Simulation summary

| Compound | Symmetry | Theory | Remark | E$_{mix}$ (ref. Cd$_{5}$ZnP$_{2}$As$_{2}$ and Cd$_{5}$ZnP$_{2}$Bi$_{2}$, both Cmmm) [meV atom⁻¹] |
|---|---|---|---|---|
| Cd$_{5}$ZnP$_{2}$BiAs | #38 | PET-OMat-S (machine-learned potential) | doubtful: the cell and its end members may not have kept one structure | -7.988 |